Calculated properties

amorphous SiO₂ film surface with an areal OH density of 4.1/nm², reaction O-H* + Mo(cht)(CO)3 → O-Mo(CO)3(cht·H)* (Mo(cht)(CO)3 = tricarbonyl(cycloheptatriene)molybdenum), simulation cell cross-section 1.45 nm² by r²SCAN+rVV10 (remark: one patch of a glass that a learned potential made; the slab has a lower form) -> H–C separation at the saddle point for the bond that forms 1.40 Å, Mo–O separation at the saddle point for the bond that forms 3.32 Å, d_TS(O–H) of the bond cleaved in the reaction 1.39 Å, lower bound on the saddle-point imaginary frequency 1255 cm-1, zero-point correction to the TS energy referenced to the separated reactants -0.11 eV